Simulation summary

According to r²SCAN, InRh₃Mg₂(151) (Cmmm) has a work function Φ of 4.30 eV.
According to r2SCAN+rVV10, PbTeSe₃ (P2₁/c) has a compression modulus of 21 GPa.
At the r²SCAN level, ordered Mg₀.₂₅Zn₀.₇₅O(230) (Pmn2₁) shows an E_surf of 1.23 J/m².
According to r2SCAN+rVV10, thiourea (CH₄N₂S) (Pnma) has a ρ_calc of 1.53 g/cm^3, a ΔE vs. competing phases of 20 meV/atom and an E_coh per atom of 3.97 eV per atom.
At the G0W0 from r2SCAN level, Bi₆SeO₁₂ (R3̄) shows a theoretical E_g (G0W0) of 3.22 eV.
According to BEEF-vdW, PdCoSb₂ (P3̄m1) (compare: mixture) has an E_f (BEEF-vdW) of -0.206 eV per atom, a BEEF-vdW ensemble standard deviation of the formation energy of 0.127 eV per atom, an ensemble error estimate for the energy with respect to the mixture of competing phases of 40 meV/atom and an ensemble probability of stability against decomposition into its competing phases of 33 %.
According to r2SCAN+rVV10, ordered In₀.₅Al₀.₅N(112̄0) (P3m1) has a VBM depth below vacuum of 5.36 eV.
At the r²SCAN level, GaPdLa(101) (Pnma) shows a work function Φ of 2.59 eV.
According to r²SCAN, Ba2Ni (C2/m) has a shear modulus of 6 GPa and a Young's modulus (Y) of 16 GPa.
At the r2SCAN+U level, VNi₈Zn₇O₁₆ (R3̄m) shows a compression modulus of 202 GPa.
At the r2SCAN with independent particles and HSE06's gap level, TaThN₃ (Pnma) (gap: HSE06, wavelength: 589, thickness: 500) shows a spread of the absorption onset energy E_onset between polarisations of 0.30 eV, an optical absorption coefficient α at 589 nm of 7.90 per μm, a photovoltaic efficiency limit for an absorber thickness of 500 nm of 25.6 % and an ε_∞ (IPA) of 10.33.
At the r²SCAN level, ZnBaS₂ (Pnma) shows a formation energy from the elements of -1.69 eV per atom.
According to r2SCAN+rVV10, RuNi₂La₄ (I4̄2d) has a shear modulus of 12 GPa and a Young's modulus (Y) of 34 GPa.
At the r²SCAN level, a single hafnium impurity atom in Ti₃ScN₄ (Cmmm) shows an enthalpy of dissolution per Hf atom of -2.82 eV, an enthalpy of solution of Hf at saturation of 0.63 eV and a change in crystal volume on incorporating a single hafnium impurity of 4.9 Å³.
At the r²SCAN level, GaPt₃Y₄(101) (Pm) shows an E_surf of 1.21 J/m².
According to the study of a defect in HSE06 (with r2SCAN's lattice and size correction), a Ca dopant on an Y site in beta-YF₃ has a defect acceptor ionization energy E_A − E_V calculated with HSE06 of 1.03 eV and a deepest defect transition level measured from the nearer of the VBM and CBM (HSE06) of 1.03 eV.
According to r2SCAN+rVV10, YInP₂O₈(100) (I4̄m2) has a semilocal EA of 3.94 eV and an ionization energy (IE) calculated with a semilocal XC functional of 8.14 eV.
At the r2SCAN, against HSE06's band edges level, a Ta dopant on a Mo site in Mo₃BaO₁₀ (P2₁/c) shows a defect donor level below the conduction band edge of 2.17 eV, an acceptor level above the VBM of 1.59 eV and a deepest defect level measured from the nearest band edge of 1.59 eV.
At the r²SCAN level, NbZrSb (I4/mmm) shows a mean formation energy of a set of vacancies of 1.86 eV.
At the r2SCANh level, Sr16CrGe15O48 (Fm-3m) shows a formation energy from the elements of -2.46 eV per atom.
At the HSE06 with spin-orbit coupling where it matters, averaged at 300 K, over all directions level, Ge5Te6 (P-31c) (carriers: holes) shows a ⟨m_h*⟩ (HSE06) of 0.54 m0.
According to HSE, ordered CuAlTe₀.₅S₁.₅ (C2) has a theoretical bandgap of 2.39 eV.
According to r²SCAN, GdRhTe (F-43m) has a ρ_calc of 9.19 g/cm^3, a ΔE vs. competing phases of -40 meV/atom and an E_coh per atom of 5.12 eV per atom.
At the r2SCAN+rVV10 level, HgLi₂SiSe₄ (I4̄2m) (remark: with most of the surface rearranged) shows a {001} Wulff area fraction of 4 %.
At the r²SCAN level, WAl31 (Pm-3m) shows a ρ_calc of 3.33 g/cm^3, a ΔE vs. competing phases of 29 meV/atom and a density of states at the Fermi level of 0.38 per eV per atom.
At the r²SCAN level, HfGe₂(021) (Cmcm) (remark: on (021), next to Ge and Hf) shows an energy barrier for H₂ dissociation from the molecularly adsorbed state (r²SCAN) of 0.42 eV, a r2SCAN activation energy for H₂ dissociation from the gas phase of 0.322 eV, an adsorption energy ΔE_ads of H₂ dissociated into neighboring fragments, calculated with r2SCAN of -0.12 eV and a TS energy for H₂ bond scission calculated with the r2SCAN meta-GGA of 0.32 eV.
According to derived from HSE06, and from the study of self-trapping (r2SCAN+rVV10, with the carrier's self-interaction removed), with any spin-orbit correction, K3(SH)S (P21/c) has a theoretical conduction band minimum relative to the small hole polaron level, with any spin-orbit correction to E_g of 1.96 eV.
At the r²SCAN level, PdGa6 (Cmcm) shows a formation energy from the elements of -0.14 eV per atom.
At the r²SCAN level, Rh₂HfGd(212) (P4/mmm) shows a work function Φ of 3.36 eV.
At the r²SCAN level, Ti₇CrZn₈N₁₆ (P1) shows a formation energy from the elements of -0.97 eV per atom.
At the r²SCAN level, ordered BeSnAs₁.₅P₀.₅ (C2) shows a net magnetization of 0.00 Bohr magnetons per atom.
At the r2SCAN+U level, MnNiMgO₄ (P4₁22) shows a shear modulus of 71 GPa and a Young's modulus (Y) of 187 GPa.